DFT results

BeZn3Se4 [Pm], +2.4% biaxial strain in the (010) plane by DFT-PBEsol => static dielectric constant ε0 10
BaCaBO3F [P-6] by r2SCAN+D3(BJ)-ATM => static dielectric constant ε0 12
Be2Mg2STe3 [P-4m2] by DFT-r2SCAN => static dielectric constant ε0 12
Ba2LaTaO6 [C2/m] by DFT-r2SCAN => static dielectric constant ε0 38; vs experiment: Ba(La0.5Ta0.5)O3 (alloy): static permittivity = 27.1 (ceramic, at 8.7 GHz)
FrYS2 [P6_3/mmc] by DFT-r2SCAN => static dielectric constant ε0 12
NiAs-type MgTe [P6_3/mmc], +1% biaxial strain in the (0001) plane by r2SCAN+D3(BJ)-ATM => static dielectric constant ε0 18; vs experiment: unstrained MgTe (β, wurtzite, P63mc): static permittivity = 6.1
Ba2CN2Br2 [C2/m], -1.5% biaxial strain in the (001) plane, other dimensions held by r2SCAN+D4 => static dielectric constant ε0 7
CsRbAgSb [Ama2] by DFT-r2SCAN => static dielectric constant ε0 11
MgSe [P42/mnm] by GAM => static dielectric constant ε0 7
NaBaHgAs [F-43m] by DFT-PBEsol (remark: doubtful) => static dielectric constant ε0 46
SiGeO4 [P1], +0.5% biaxial strain in the (100) plane by DFT-r2SCAN => static dielectric constant ε0 5
CsRbLi2Zn2O4 [C222], +2% uniaxial strain along [001], other dimensions held by DFT-r2SCAN => static dielectric constant ε0 14
NaGeCl3 [R3c] by GAM (remark: doubtful) => static dielectric constant ε0 6
Zr3GeO8 [I-42m], +2% biaxial strain in the (110) plane by DFT-r2SCAN => static dielectric constant ε0 24
In2AlBP4 [I-42m] by DFT-PBEsol (remark: doubtful) => static dielectric constant ε0 14
Al2SnSe [I-42d], +2% biaxial strain in the (110) plane by DFT-r2SCAN (remark: doubtful) => static dielectric constant ε0 15
rock salt TlI by SOGGA => static dielectric constant ε0 17; vs experiment: TlI (orthorhombic, Cmcm): static permittivity = 20.7 (293 K, at 10 kHz)
CsRbTlInO4 [P2/m] by DFT-PBEsol => static dielectric constant ε0 14
KLiO [F-43m] by DFT-PBEsol => static dielectric constant ε0 17
BaSWO6 [P3] by DFT-PBEsol => static dielectric constant ε0 14
Li4TiSnO6 [C2/m] by r2SCAN+D3(BJ)-ATM => static dielectric constant ε0 18
In2Ge2O7 [C2/m], on the lattice of Y2Ge2O7 by DFT-r2SCAN => static dielectric constant ε0 13
Cs2AgSb [Cmcm] by DFT-PBEsol (remark: doubtful) => static dielectric constant ε0 12
Mg2KGaS4 [I-42m] by DFT-PBEsol => static dielectric constant ε0 8
RbCa2Cl5 [Immm], at 6 GPa by r2SCAN+D3(BJ) => static dielectric constant ε0 6
Li7O2Cl3 [I4/mmm] by DFT-PBEsol => static dielectric constant ε0 16
RbNaMgO2 [C2/c], +3% biaxial strain in the (001) plane, other dimensions held by DFT-r2SCAN => static dielectric constant ε0 12
Ba3SiO5 [I4/mcm] by DFT-r2SCAN => static dielectric constant ε0 23
InAl4P5 [I-4m2] by r2SCAN+D3(BJ) => static dielectric constant ε0 10
tetragonal CaWO4, +1.5% biaxial strain in the (001) plane, other dimensions held by DFT-PBEsol => static dielectric constant ε0 12; vs experiment: unstrained CaWO4 (I41/a): static permittivity = 10 (ceramic, microwave frequency, sintered 1150 C)
AgAlSiS4 [I-4], +1% biaxial strain in the (001) plane by N12 => static dielectric constant ε0 7
Zn2InGa3O8 [R-3m] by DFT-r2SCAN => static dielectric constant ε0 11